DFT results

We ran r²SCAN on Ni substituting for Si at the (113) twin boundary in C54 TiSi2 (one solute atom per 0.72 nm², with a the shortest axis and c the longest) (remark: not checked against measurements) and found that its segregation energy from a substitutional site in bulk TiSi2 (negative if bound) (most stable site) is -2.28 eV.